Computed values

Formula	Symmetry	Method	Result	experiment
Y<sub>12</sub>Ni<sub>6</sub>Bi	Im-3	r2SCAN	density 5.79 g cm⁻³; decomposition energy (negative if stable) -9 meV per atom; cohesive energy E<sub>c</sub> 4.58 eV per atom; density of states at the Fermi energy 0.83 per eV per atom	-
Sr6YSc(BO3)6	R-3	r2SCAN	density 4.19 g cm⁻³; decomposition energy (negative if stable) -9 meV per atom; cohesive energy E<sub>c</sub> 6.54 eV per atom	-
ZnIn<sub>2</sub>SnP<sub>4</sub>	I-42m	r²SCAN+rVV10	density 4.67 g cm⁻³; decomposition energy (negative if stable) 8 meV per atom; cohesive energy E<sub>c</sub> 3.38 eV per atom	-
Ca2Fe7O11	C2/m	r²SCAN+U+rVV10	density 5.09 g cm⁻³; decomposition energy (negative if stable) 11 meV per atom	-
beta-Mg<sub>2</sub>Si	-	PBEsol	density 2.01 g cm⁻³; decomposition energy (negative if stable) -33 meV per atom	density 2 g/cm³ (293 K, approximate value)
B1 CaPo	-	r²SCAN+rVV10	density 6.01 g cm⁻³; decomposition energy (negative if stable) -454 meV per atom; cohesive energy E<sub>c</sub> 3.97 eV per atom	density 6.04 g/cm³ (halite type)
Ti<sub>3</sub>NbSn<sub>2</sub>C<sub>2</sub>	P3m1	r²SCAN+rVV10	density 6.92 g cm⁻³; decomposition energy (negative if stable) -1 meV per atom; cohesive energy E<sub>c</sub> 6.24 eV per atom; density of states at the Fermi energy 0.48 per eV per atom	-
Sr<sub>2</sub>Ta<sub>2</sub>O<sub>7</sub>	Cmc2<sub>1</sub>	r²SCAN+rVV10	density 7.10 g cm⁻³; decomposition energy (negative if stable) -4 meV per atom; cohesive energy E<sub>c</sub> 7.06 eV per atom	-
La<sub>16</sub>VSi<sub>11</sub>	P-4	r2SCAN	density 5.24 g cm⁻³; decomposition energy (negative if stable) 70 meV per atom; cohesive energy E<sub>c</sub> 4.88 eV per atom; density of states at the Fermi energy 0.33 per eV per atom	-
Ga<sub>2</sub>SiTe	P-3m1	r²SCAN+rVV10	density 4.80 g cm⁻³; decomposition energy (negative if stable) 101 meV per atom; cohesive energy E<sub>c</sub> 3.45 eV per atom; density of states at the Fermi energy 0.10 per eV per atom	-
ZnAlON	Pna2<sub>1</sub>	r2SCAN	density 4.59 g cm⁻³; decomposition energy (negative if stable) -11 meV per atom; cohesive energy E<sub>c</sub> 4.87 eV per atom	-
Er<sub>5</sub>GeS<sub>4</sub>	I4/m	r2SCAN	density 8.16 g cm⁻³; decomposition energy (negative if stable) 1 meV per atom; density of states at the Fermi energy 0.32 per eV per atom	-
HfSn3O8	P2	r2SCAN	density 7.66 g cm⁻³; decomposition energy (negative if stable) 29 meV per atom; cohesive energy E<sub>c</sub> 5.56 eV per atom	-
LiPd2Sn	Fm-3m	r2SCAN	density 9.00 g cm⁻³; decomposition energy (negative if stable) -50 meV per atom; cohesive energy E<sub>c</sub> 3.89 eV per atom; density of states at the Fermi energy 0.38 per eV per atom	-
MgAgAl	Amm2	r2SCAN	density 4.86 g cm⁻³; decomposition energy (negative if stable) 23 meV per atom; cohesive energy E<sub>c</sub> 2.86 eV per atom; density of states at the Fermi energy 0.25 per eV per atom	-
Mo<sub>2</sub>Co	I4/mcm	r2SCAN	density 9.99 g cm⁻³; decomposition energy (negative if stable) 126 meV per atom; cohesive energy E<sub>c</sub> 5.20 eV per atom; density of states at the Fermi energy 0.91 per eV per atom	-